Computed values

the aqueous cleavage of the Si-N bond of Si(OH)3-NHSiH3 (a cluster model of silicon nitride) by HF with H3O⁺, 3 further explicit waters, etchant at 1 mol/L, its parts already together, associative path / ωB97M-V/C-PCM//B3LYP-D4 (remark: this method missed its lab check) / relative Gibbs energy of the pre-reactive complex (25 °C, separated reactants as zero): 7.5 kJ/mol / ΔG‡(TS1) vs. separated reactants (Si–F formation + H transfer, 25 °C): 21.6 kJ/mol / Gibbs free energy change for forming the intermediate adduct from the separated reactants at 25 °C: -21.9 kJ/mol / G_rel(TS2) at 25 °C (Si–N bond rupture, isolated reactants = 0): 1.4 kJ/mol / relative Gibbs energy of the post-reaction complex (25 °C, separated reactants as zero): -79.8 kJ/mol
rhombohedral ZnInGaO4 (R3m, No. 160), O-site F (F_O), ordered model, (1 Ga + 3 Zn)-coordinated O site, charge +1, no free-carrier scattering, averaged over directions / HSE06 (partly with r2SCAN force constants) + T-matrix and Boltzmann transport (remark: the same calculation in r2SCAN missed its lab check on dopants that give free carriers; the defect's scattering is probably a little low; the real, disordered material conducts heat much less well) / defect density required to reduce the lattice thermal conductivity by 10% at room temperature: 6.5e+19 cm^-3
HfNi3 (R-3m), r2SCAN structure / LAK + Boltzmann transport with a constant mean free path (remark: not checked against measurements) / transverse Lorentz-force magnetoresistance Δρ/ρ (mean over three axes, B × MFP = 100 T nm): 1.2 % / transverse Lorentz-force magnetoresistance Δρ/ρ (mean over three axes, B × MFP = 1000 T nm): 44 % / longitudinal Lorentz-force magnetoresistance Δρ/ρ_0 (three-axis mean, B × mean free path = 100 T nm): 0.57 % / longitudinal Lorentz-force magnetoresistance Δρ/ρ_0 (three-axis mean, B × mean free path = 1000 T nm): 13 %
3C-SiC (F-43m), interstitial As / DD-RSH-CAM (remark: a lower state may be missing; a less sure level; the guest may have taken a host atom's site; this method missed its lab check on levels) / spectral width of the emission at room temperature (h⁺ capture, initial q = +1): 0.53 eV
TaCl4⁻ + GeH3 channel of dissociative attachment to Ta(GeH3)Cl4 in the gas phase / r2SCAN-D4//ωB97X-D3(BJ) (remark: not checked against measurements; a ground state's spin is unsure) / thermochemical threshold at 0 K: 0.09 eV
orthorhombic LaRh (Cmcm, No. 63), axes a < c < b / RPBE + Boltzmann transport with electron-phonon scattering (remark: the same calculation in r2SCAN missed its lab check) / electrical resistivity due to phonon scattering at 295 K, current along a: 34.1 μΩ cm / electron-phonon resistivity at 295 K along [010]: 43.8 μΩ cm / electrical resistivity due to phonon scattering at 295 K, current along c: 19.9 μΩ cm / phonon-limited ρ (295 K, from direction-averaged σ): 29.3 μΩ cm / carrier mean free path of the electrons at 295 K, as the ρλ product over the electron-phonon resistivity: 10.2 nm
reaction MoCl4* + SiI3* → MoCl3* + SiClI3* on the Si-terminated Mo3Si(110) surface / RPBE//rev-vdW-DF2 / energy barrier measured from the isolated adsorbed reactants: 1.17 eV
fluorinated beta-Ga2O3(010), 11.6 F/nm², reaction GaI2* + F* + HI(g) → GaI3* + HF(g) at a top Ga atom (originally bonded to 3 F and 2 O), 1.37 nm² cell / ωB97M-V//r2SCAN+rVV10 (remark: not checked against measurements; a state may be metastable; the surface is metastable, as it has a lower form) / ΔE of ligand uptake: -0.07 eV
bare RuAl(110), I atom (in ISi; bonded to Si) of reacted SiI4 (split into ISi (on Ru) and 3 × I (on Ru)), coverage 1.00 per nm² / r2SCAN ΔSCF on r2SCAN+rVV10 geometries (remark: its lab check passed, but had no case like this; other products may be lower; a charge-transfer final state, so the main line may lie higher) / binding energy E_b of the iodine 3d5/2 level with respect to the Fermi energy after calibration to one experimental line: 619.62 eV
Al(CH3) adsorbed on Al/Co-terminated CoAl(110) / rev-vdW-DF2 / minimum adsorbate–surface Al–Co distance: 2.37 Å / shortest Al(adsorbate)–Al(surface) bond length: 2.78 Å / Al–C bond length in the adsorbate: 1.96 Å / C–H bond length in the adsorbate: 1.10 Å
Si(100)-(2×1):H with one H per dimer atom, (cyclopentadienyl)trimethoxohafnium adsorbed, 1.18 nm² cell / HSE06-D3(BJ)//r2SCAN+rVV10 (remark: not checked against measurements) / energy of molecular adsorption, with negative values meaning bound: -0.69 eV
gaseous Si2F6⁺, doublet, cation of: hexafluorodisilane / ωB97X-D3(BJ) / bond distance d(Si–F): 1.545 Å / Si–Si distance: 2.713 Å
monoclinic HfO2, Hf-site As (As_Hf), charge -2, spin 1/2, about C1 symmetry, nucleus: O with 2 Hf at 1.96 to 1.97 Å, 2.6 Å from the atom with the most spin / HSE (remark: this charge is never the stable one) / ¹⁷O HFC principal value A_ii (lowest in magnitude): -26.4 MHz / intermediate-magnitude principal value of the ¹⁷O hyperfine tensor: -26.6 MHz / ¹⁷O HFC principal value A_ii (greatest in magnitude): -41.5 MHz / core-polarization contribution to the ¹⁷O isotropic hyperfine coupling constant: 3.64 MHz
cubic V3Si (Pm-3n, No. 223), site-exchange disorder, long-range order parameter 0.75, where 1 is ordered and 0 random / r2SCAN on PBEsol geometries / approximate percentage of the projected density of states at E_F on V atoms: 100 % / approximate percentage of the projected density of states at E_F on Si atoms: 0.0 %
carbon-depositing step CCHO* → HCO* + C* on the (111) face of iridium / rev-vdW-DF2 (remark: this method missed its lab check) / forward barrier E_a,fwd, referenced to the adsorbed reactant: 0.67 eV
adsorbed SbBr3 on bare Cu(111), coverage 1.14 per nm², intact / rev-vdW-DF2 (remark: the same calculation in r2SCAN+rVV10 missed its lab check; at best metastable, as a reacted form is lower in r2SCAN+rVV10) / electronic adsorption energy ΔE_ads, exothermic negative: -0.84 eV